First-principles data

Task: estimate the HSE06 result for an H-decorated regular Ge-Ge bond near the GeO₂/Ge(001) interface (1.1 Å into the Ge from interface 1) (remark: one site in one model; the passivant doesn't stay bonded at the defect; the defect moves or rebonds away from this site; this method missed its lab check).
Answer: 73Ge isotropic hyperfine interaction at the main spin-bearing atom, charge state 0 -215.9 MHz